Calculated properties

compound  symmetry  functional  volume per atom [Å3/atom]
LiLa3SiS7  P63  DFT-HSE06  22.3
Ni$_9$Pd$_2$B$_{10}$  C2/m  DFT-r2SCAN  8.5
InAl$_3$S$_6$  R3m  HSE06+D3  19.9
Ba2PbTiO6  R-3m  DFT-r2SCAN  14.2
RuOsP$_4$  P2/m  r2SCAN+rVV10  14.6
MgNb$_8$Ge$_4$C$_6$  P2/m  DFT-r2SCAN  14.7
Na$_2$PdC$_2$  P$\bar{3}$m1  r2SCAN+rVV10  17.6
Sc$_3$Zn$_3$N  Fd$\bar{3}$m  DFT-r2SCAN  15.4
SrPdO$_3$  Pnma  r2SCAN+rVV10  12.2
LiGdMg$_2$Mo$_6$O$_{16}$  P3m1  r2SCAN+U  11.6
ZnAlPSe  Pmn2$_1$  DFT-r2SCAN  21.5
WTe$_2$S$_2$O$_{15}$  Cc  r2SCAN+D4  12.8